Simulation summary

r2SCAN+rVV10 gives the (101) surface of GeSiS4 in P-4m2 a surface energy of 0.6 J/m².
r2SCAN predicts that MoBO3 in R-3c has a formation energy from the elements of -2.2 eV per atom.
r2SCAN predicts that rhombohedral TiTaN3 in R-3, No. 148 has a bulk modulus B0 of 267 GPa.
HSE06 gives rhombohedral MnAl3Sb3Se in R3m, No. 160 a formation energy from the elements of -0.5 eV per atom.
r2SCAN+rVV10 gives triclinic TeSe2 in P-1, No. 2 a bulk modulus B0 of 21 GPa.
r2SCAN+rVV10 predicts that monoclinic Sn2SiS4 in P21/c, No. 14 has a bulk modulus B0 of 17 GPa.
r2SCAN gives the (0001) surface of Ti4C3S in P63/mmc an E_vac − EF of 5.2 eV.
HISS gives Cd2AsI in Pna21 a theoretical HISS band gap of 1.89 eV and a theoretical smallest vertical gap relative to the band gap Eg, both from HISS of 0.00 eV.